r²SCAN run on cubic lanthanum sesquioxide, Pd in an interstitial position (remark: the guest may have taken a host atom's site) finished: palladium Bader net charge at a total defect charge of -2 = -0.95 e
r2SCAN+rVV10 run on cadmoselite (cadmium(II) selenide), substitutional Pd impurity at the Cd site finished: palladium Bader net charge at a total defect charge of 0 = 0.32 e, palladium Bader net charge at a total defect charge of -1 = 0.17 e
r²SCAN run on Al7BN8 (No. 8), substitutional Pd impurity at the Al site, ordered compound, not a random alloy, Wyckoff site 4b, 4 × N at d_avg = 1.90 Å finished: palladium Bader net charge at a total defect charge of +3 = 0.89 e, palladium Bader net charge at a total defect charge of +2 = 0.73 e, palladium Bader net charge at a total defect charge of +1 = 0.83 e, palladium Bader net charge at a total defect charge of 0 = 0.64 e, palladium Bader net charge at a total defect charge of -2 = 0.02 e, palladium Bader net charge at a total defect charge of -3 = -0.49 e